First-principles data

At the RPBE on rescaled r2SCAN geometries level, one additional He atom incorporated in an amorphous Ti<sub>42</sub>Si<sub>8</sub>N<sub>50</sub> matrix (one supercell, highest-energy transition state of the easiest percolating path, with Ti atoms at 1.88, 1.96 and 2.07 Å, ZPE not included) (remark: not checked against measurements; for H in metallic glasses such barriers are mostly above the measured ones; a learned potential made the glass) shows an activation energy of permeation (per atom, from He gas) of 3.00 eV and an activation energy of diffusion of 2.39 eV.

According to DFT (r2SCAN), one additional C atom incorporated in an amorphous W<sub>4</sub>N matrix (in one cell, at the highest saddle of the easiest endless path, with nearby atoms W 1.94, W 1.96, W 2.22, W 2.28, W 2.30 Å away, without zero-point energy) (remark: not checked against measurements; a cell of the glass isn't fully settled; the settled glass's own saddles weren't calculated, which makes the barrier unsure; for H in metallic glasses such barriers are mostly above the measured ones; a learned potential made the glass) has an activation energy of permeation (per atom, from diamond) of 1.79 eV.

At the DFT (r2SCAN) level, one additional He atom incorporated in an amorphous Ta<sub>4</sub>N<sub>5</sub> matrix (averaged over structural models, ZPE neglected) (remark: not checked against measurements; a cell of the glass isn't fully settled; the settled glass's own saddles weren't calculated, which makes the barrier unsure; for H in metallic glasses such barriers are mostly above the measured ones; a learned potential made the glass) shows an activation energy of permeation (per atom, from He gas) of 3.61 eV and an activation energy of diffusion of 2.88 eV.

At the RPBE on rescaled r2SCAN geometries level, one additional H atom incorporated in an amorphous Ti<sub>42</sub>C<sub>17</sub>N<sub>41</sub> matrix (in one cell, at the highest saddle of the easiest endless path, with nearby atoms C 1.43, C 1.52, Ti 1.87, Ti 1.95 Å away, without zero-point energy) (remark: not checked against measurements; for H in metallic glasses such barriers are mostly above the measured ones; a learned potential made the glass) shows an activation energy of permeation (per atom, from H2 gas) of 1.25 eV and an activation energy of diffusion of 1.54 eV.

According to RPBE on rescaled r2SCAN geometries, an extra He atom in amorphous W2N (in one cell, at the highest saddle of the easiest endless path, with nearby atoms W 1.85, W 2.04, N 2.27 Å away, without zero-point energy) (remark: not checked against measurements; for H in metallic glasses such barriers are mostly above the measured ones; a learned potential made the glass) has an activation energy of permeation (per atom, from He gas) of 4.14 eV and an activation energy of diffusion of 2.74 eV.

According to PBEsol on rescaled r2SCAN geometries, one additional N atom incorporated in an amorphous Ru<sub>37</sub>Ta<sub>37</sub>N<sub>26</sub> matrix (in one cell, at the highest saddle of the easiest endless path, with nearby atoms Ta 1.93, Ru 1.98, Ta 2.12 Å away, without zero-point energy) (remark: not checked against measurements; exchange with the host's own atoms wasn't searched, and may be easier; for H in metallic glasses such barriers are mostly above the measured ones; a learned potential made the glass) has an activation energy of permeation (per atom, from N2 gas) of 0.84 eV and an activation energy of diffusion of 2.38 eV.

According to RPBE on rescaled r2SCAN geometries, an extra S atom in amorphous Ta4N5 (mean over cells, without zero-point energy) (remark: not checked against measurements; leaves out a cell with no converged saddle; for H in metallic glasses such barriers are mostly above the measured ones; a learned potential made the glass) has an activation energy of permeation (per atom, from triplet S2 gas) of 2.75 eV.

At the PBEsol on rescaled r2SCAN geometries level, one additional Br atom incorporated in an amorphous Ta<sub>2</sub>N matrix (averaged over structural models, ZPE neglected) (remark: not checked against measurements; a cell of the glass isn't fully settled; the settled glass's own saddles weren't calculated, which makes the barrier unsure; an unconverged hop may be higher; for H in metallic glasses such barriers are mostly above the measured ones; a learned potential made the glass) shows an activation energy of permeation (per atom, from Br2 gas) of 3.94 eV.

According to DFT (r2SCAN), an extra N atom in amorphous Ti35Al15N50 (in one cell, at the highest saddle of the easiest endless path, with nearby atoms Al 1.87, Ti 1.91, Ti 1.91, Ti 2.19 Å away, without zero-point energy) (remark: not checked against measurements; exchange with the host's own atoms wasn't searched, and may be easier; for H in metallic glasses such barriers are mostly above the measured ones; a learned potential made the glass) has an activation energy of permeation (per atom, from N2 gas) of 0.67 eV and an activation energy of diffusion of 3.18 eV.

According to DFT (r2SCAN), one additional He atom incorporated in an amorphous MoN matrix (in one cell, at the highest saddle of the easiest endless path, with nearby atoms Mo 1.77, N 1.93, Mo 2.24 Å away, without zero-point energy) (remark: not checked against measurements; for H in metallic glasses such barriers are mostly above the measured ones; a learned potential made the glass) has an activation energy of permeation (per atom, from He gas) of 4.20 eV and an activation energy of diffusion of 3.09 eV.

At the DFT (r2SCAN) level, one additional S atom incorporated in an amorphous Ti<sub>35</sub>Si<sub>22</sub>N<sub>43</sub> matrix (in one cell, at the highest saddle of the easiest endless path, with nearby atoms Ti 2.29, Ti 2.30, Si 2.39, Ti 2.46, Si 2.59 Å away, without zero-point energy) (remark: not checked against measurements; for H in metallic glasses such barriers are mostly above the measured ones; a learned potential made the glass) shows an activation energy of permeation (per atom, from triplet S2 gas) of 0.80 eV.

At the DFT (r2SCAN) level, one additional Cl atom incorporated in an amorphous W<sub>36</sub>Si<sub>14</sub>N<sub>50</sub> matrix (averaged over structural models, ZPE neglected) (remark: not checked against measurements; a cell of the glass isn't fully settled; the settled glass's own saddles weren't calculated, which makes the barrier unsure; leaves out a cell with no converged saddle; for H in metallic glasses such barriers are mostly above the measured ones; a learned potential made the glass) shows an activation energy of permeation (per atom, from Cl2 gas) of 3.35 eV and an activation energy of diffusion of 4.48 eV.

At the RPBE on rescaled r2SCAN geometries level, one additional F atom incorporated in an amorphous Ta<sub>50</sub>C<sub>25</sub>N<sub>25</sub> matrix (one supercell, highest-energy transition state of the easiest percolating path, with Ta atoms at 2.03, 2.11 and 2.18 Å, ZPE not included) (remark: not checked against measurements; for H in metallic glasses such barriers are mostly above the measured ones; a learned potential made the glass) shows an activation energy of permeation (per atom, from F2 gas) of -0.34 eV and an activation energy of diffusion of 2.64 eV.

At the PBEsol on rescaled r2SCAN geometries level, one additional F atom incorporated in an amorphous W<sub>4</sub>N matrix (single amorphous cell, rate-limiting saddle of the minimum-barrier percolation path, nearby W at 2.03, 2.11, 2.12 and 2.58 Å, without ZPE correction) (remark: not checked against measurements; a cell of the glass isn't fully settled; the settled glass's own saddles weren't calculated, which makes the barrier unsure; for H in metallic glasses such barriers are mostly above the measured ones; a learned potential made the glass) shows an activation energy of permeation (per atom, from F2 gas) of 0.10 eV and an activation energy of diffusion of 2.63 eV.

According to PBEsol on rescaled r2SCAN geometries, an extra H atom in amorphous Ru72B28 (mean over cells, without zero-point energy) (remark: the same calculation in r2SCAN missed its lab check on diffusion barriers; for H in metallic glasses such barriers are mostly above the measured ones; a learned potential made the glass) has an activation energy of permeation (per atom, from H2 gas) of 0.57 eV and an activation energy of diffusion of 0.76 eV.

According to RPBE on rescaled r2SCAN geometries, an extra O atom in amorphous W39Si23N38 (in one cell, at the highest saddle of the easiest endless path, with nearby atoms Si 1.70, Si 1.81, N 2.34 Å away, without zero-point energy) (remark: not checked against measurements; for H in metallic glasses such barriers are mostly above the measured ones; a learned potential made the glass) has an activation energy of permeation (per atom, from triplet O2 gas) of -0.13 eV.

At the PBEsol on rescaled r2SCAN geometries level, one additional N atom incorporated in an amorphous Ta<sub>4</sub>N matrix (averaged over structural models, ZPE neglected) (remark: not checked against measurements; exchange with the host's own atoms wasn't searched, and may be easier; for H in metallic glasses such barriers are mostly above the measured ones; a learned potential made the glass) shows an activation energy of permeation (per atom, from N2 gas) of -0.78 eV and an activation energy of diffusion of 2.17 eV.

At the PBEsol on rescaled r2SCAN geometries level, one additional He atom incorporated in an amorphous Ti<sub>35</sub>Al<sub>15</sub>N<sub>50</sub> matrix (in one cell, at the highest saddle of the easiest endless path, with nearby atoms Ti 1.81, Ti 1.93, N 2.02, N 2.08 Å away, without zero-point energy) (remark: not checked against measurements; for H in metallic glasses such barriers are mostly above the measured ones; a learned potential made the glass) shows an activation energy of permeation (per atom, from He gas) of 2.77 eV and an activation energy of diffusion of 1.89 eV.

According to DFT (r2SCAN), one additional B atom incorporated in an amorphous Ti<sub>37</sub>Al<sub>27</sub>C<sub>36</sub> matrix (in one cell, at the highest saddle of the easiest endless path, with nearby atoms Al 2.01, Al 2.03, Al 2.20, Al 2.29, Ti 2.29 Å away, without zero-point energy) (remark: not checked against measurements; for H in metallic glasses such barriers are mostly above the measured ones; a learned potential made the glass) has an activation energy of permeation (per atom, from α-rhombohedral B) of 1.70 eV.

At the PBEsol on rescaled r2SCAN geometries level, one additional O atom incorporated in an amorphous TaB<sub>2</sub> matrix (one amorphous cell, bottleneck saddle of the minimum-barrier percolation path, Ta 1.86 Å, Ta 1.95 Å, B 2.19 Å nearby, zero-point energy excluded) (remark: not checked against measurements; one hop may have a higher saddle; for H in metallic glasses such barriers are mostly above the measured ones; a learned potential made the glass) shows an activation energy of permeation (per atom, from triplet O2 gas) of 1.21 eV and an activation energy of diffusion of 3.88 eV.